MGGAC run on rhombohedral Sr2MgV2O8 in No. 166 finished: effective mass of electrons = 2.20 m_0
DFT (r2SCAN) run on Rb2YScS4 in P-3m1 finished: effective mass of electrons = 0.80 m_0
DFT (r2SCAN) run on Cu2ScAlSe4 in Fmm2 finished: effective mass of electrons = 1.00 m_0
r2SCAN+rVV10 run on triclinic TlAsS2 in No. 2, freestanding sheet, 2 ML finished: effective mass of electrons = 0.38 m_0
rev-vdW-DF2 run on SiSbTe3 in R-3 finished: effective mass of electrons = 0.10 m_0
DFT (r2SCAN) run on monoclinic ordered Hf2.75Ti0.25N4 in No. 6 finished: effective mass of electrons = 0.61 m_0
DFT (LDA) run on orthorhombic Cd2HgS2Se in No. 36 finished: effective mass of electrons = 0.06 m_0
DFT-PBEsol run on monoclinic Co4P4Te3Se in No. 7 (remark: doubtful: the gap is so narrow that the bands may be inverted) finished: effective mass of electrons = 1.45 m_0
MVS run on In5GaP4As2 in Cm finished: effective mass of electrons = 0.12 m_0
rVV10 run on monoclinic InSbS3 in No. 12, freestanding sheet, 1L finished: effective mass of electrons = 0.54 m_0
DFT-PBEsol run on SrC2 in C2/m finished: effective mass of electrons = 0.53 m_0
DFT (r2SCAN) run on monoclinic Sn2HgO2Cl2 in No. 12 finished: effective mass of electrons = 0.60 m_0